Simulation summary

compound & symmetry & case & functional & remark & energy of formation [eV] \\
\hline
YPt$_2$Cu$_2$ & No. 139 & neutral copper interstitial, 25-atom cell, from the pure elements & mBEEF & doubtful: it includes the strain energy of another functional's geometry & 0.6 \\
Co$_2$AuSe$_4$ & No. 141 & neutral vacancy on the gold sublattice, 28-atom cell, from the pure elements & MS1 & doubtful: it includes the strain energy of another functional's geometry & 0.5 \\
Al$_5$As$_3$Se$_3$ & No. 6 & neutral arsenic interstitial, 33-atom cell, from the pure elements & rVV10 & doubtful: it includes the strain energy of another functional's geometry & 2.3 \\
FeIr$_5$ & No. 65 & neutral vacancy on the iron sublattice, 48-atom cell, Ir-rich & MACE-MPA-0 (machine-learned potential) & - & 1.9 \\
Zr$_2$Pt$_3$S$_5$Se$_5$ & No. 156 & neutral selenium interstitial, 45-atom cell, from the pure elements & SOGGA & doubtful: it includes the strain energy of another functional's geometry & 1.1 \\
Cd$_3$S$_2$Se & No. 71 & neutral oxygen interstitial, 30-atom cell, from the pure elements & r²SCAN & - & -0.7 \\
LaPt$_2$Zn$_2$ & No. 123 & neutral vacancy on the platinum sublattice, 30-atom cell, from the pure elements & r²SCAN & - & 2.3 \\
SrCr$_2$As$_2$ & No. 139 & neutral vacancy on the strontium sublattice, 25-atom cell, from the pure elements & r²SCAN+rVV10 & not the ground state; doubtful: it includes the strain energy of another functional's geometry & 2.7 \\
InGaAsSb & No. 31 & neutral antimony-on-arsenic antisite defect, 32-atom cell, from the pure elements & PET-OMAD-S (machine-learned potential) & - & 0.3 \\
CrPd$_{14}$Te & No. 123 & neutral vacancy on the palladium sublattice (site 5 of 5), 32-atom cell, from the pure elements & r²SCAN & doubtful: it includes the strain energy of another functional's geometry & 0.8 \\
Ta3Ru2Al & P4/mmm & neutral Ta vacancy (next to 4 Al, 4 Ru and 4 Ta), 24-atom cell, from the pure elements & r²SCAN+D3(BJ) & - & 2.4 \\
Pb$_2$SnSe$_2$Te & No. 164 & neutral vacancy on the lead sublattice, 24-atom cell, from the pure elements & r²SCAN & - & 1.4 \\
Ca$_2$Rh$_3$As & No. 166 & neutral hydrogen interstitial, 24-atom cell, from the pure elements & revTPSS & doubtful: it includes the strain energy of another functional's geometry & 0.0 \\
Ti$_4$N$_3$ & No. 65 & neutral titanium interstitial, 28-atom cell, N-rich & OFR2 & doubtful: it includes the strain energy of another functional's geometry & 10.2 \\
TiMo$_3$S$_2$Se$_6$ & No. 156 & neutral vacancy on the sulfur sublattice (site 2 of 2), 48-atom cell, from the pure elements & r²SCAN & doubtful: it includes the strain energy of another functional's geometry & 3.4 \\
MgLa7 & Fm-3m & neutral La vacancy (next to 12 La), 32-atom cell, Mg-rich & r²SCAN & - & 1.6 \\
YNbN$_2$ & No. 62 & neutral vacancy on the niobium sublattice, 32-atom cell, from the pure elements & GGA-PBEsol & - & 3.9 \\
TiTaSb & I4/mmm & neutral Ti vacancy, 30-atom cell, from the pure elements & PET-MAD-S 1.6 (machine-learned potential) & - & 0.9 \\
ZrNiCuAl & No. 164 & neutral vacancy on the nickel sublattice, 32-atom cell, from the pure elements & r²SCAN & - & 1.9 \\
Sc$_2$BiSbTe$_6$ & No. 8 & neutral vacancy on the tellurium sublattice (site 4 of 6), 30-atom cell, from the pure elements & SCAN+rVV10 & doubtful: it includes the strain energy of another functional's geometry & 2.6 \\
Ga6Al2P3As5 & Pm & neutral As-on-Al antisite (site 2 of 2), 32-atom cell, from the pure elements & PET-OMat-S (machine-learned potential) & - & 2.2 \\
AgGa$_3$Al & No. 186 & neutral gallium-on-silver antisite defect, 40-atom cell, from the pure elements & GGA-PBEsol & - & 0.3 \\
SrMnBi$_2$ & No. 5 & neutral vacancy on the manganese sublattice (site 2 of 2), 32-atom cell, from the pure elements & MACE-MPA-0 (machine-learned potential) & - & -0.8 \\
V$_3$Cr$_5$ & No. 123 & neutral oxygen interstitial, 32-atom cell, Cr-rich & HSE & doubtful: it includes the strain energy of another functional's geometry & -1.5 \\
Ti3Nb2Al2C3 & R-3m & neutral Nb-on-Al antisite, 40-atom cell, from the pure elements & MACE-MPA-0 (machine-learned potential) & - & 1.3 \\
Ga$_3$Al$_3$P$_4$As$_2$ & No. 6 & neutral vacancy on the aluminum sublattice (site 3 of 3), 24-atom cell, from the pure elements & MS1 & doubtful: it includes the strain energy of another functional's geometry & 4.9 \\
VMoNbS6 & - & neutral S vacancy (next to 2 Mo and 1 V) in a sheet, 27-atom cell, from the pure elements & HSE & doubtful: it includes the strain energy of another functional's geometry & 2.6 \\
Ga$_7$AlTe$_4$Se$_4$ & No. 156 & neutral vacancy on the gallium sublattice (site 6 of 7), 48-atom cell, from the pure elements & HSE06+D3(BJ) & doubtful: it includes the strain energy of another functional's geometry & 2.2 \\
MgScSe$_2$ & No. 164 & neutral vacancy on the selenium sublattice (next to 6 Mg), 36-atom cell, from the pure elements & PET-OMAD-S (machine-learned potential) & - & 3.9 \\
BaMg$_2$P$_2$ & No. 139 & neutral vacancy on the barium sublattice, 45-atom cell, from the pure elements & r²SCAN & - & 5.1 \\
ScHf$_5$N$_6$ & No. 12 & neutral vacancy on the hafnium sublattice (site 3 of 3), 36-atom cell, from the pure elements & LDA & doubtful: it includes the strain energy of another functional's geometry & 3.2 \\
Pd$_3$Ni$_3$Sn$_2$ & No. 47 & neutral nickel-on-palladium antisite defect (next to 4 Ni, 4 Pd and 4 Sn), 32-atom cell, from the pure elements & GGA-PBEsol & - & 0.5 \\